CsYSnCl6 in P312; DFT (LDA); average ε_∞: 2.979; n_avg (long-wavelength limit, mean over directions): 1.726; linear birefringence (e-ray index minus o-ray index): -0.175
Zr4InGe in P4/mcc, no. 124, Cd_{In}, Cd doping level: 25%; DFT (r2SCAN); DOS near E_F (about ±0.4 eV): 0.840 states/eV per atom
WC-type NbN, Cd_{Nb}, on 1 of 18 sublattice sites; DFT (r2SCAN); substitutional energy: 5.28 eV
Ta2WMoS8 in P-6m2, no. 187, Nb_{W}, on 1 of 4 sublattice sites; vdW-DF-cx; DOS near E_F (about ±0.4 eV): 0.417 states/eV per atom